| Crystal | Method | Remark | Work per unit area to separate the interface into two free surfaces [J m-2] |
|---|---|---|---|
| AgI (100) (F4̄3m) covered by Ti₃InN (100) (Pm3̄m) | r²SCAN+rVV10 | this method failed a lab check: work of separation | 1.40 |
| I4/mmm VNi3(112) on Pnna SnWO4(110) | r²SCAN+rVV10 | this method failed a lab check: work of separation | 1.45 |